Computed values

1. fcc Ir Σ9 (114)[1-10] symmetrical tilt grain boundary with Cu impurity, solute on the Ir site 3.0 Å away from the interface plane, boundary area of 1.25 nm² per solute atom: DFT-r2SCAN (remark: this method missed its lab check) segregation energy from substitutional solution in bulk iridium (negative when the solute is bound) -0.35 eV
2. titanium at the coincidence-lattice interface of iridium (111) with the nitrogen-terminated (111) face of TiN, 1 solute per 1.02 nm², 16:13 surface unit cell match, twist angle 13.9°, TiN strain 0.8% and 0.8%: DFT-PBEsol (remark: not checked against measurements; an idealized interface, with no sites tried inside the TiN) segregation energy at the most stable site, relative to a substitutional site in bulk Ir (negative = favorable segregation) -1.84 eV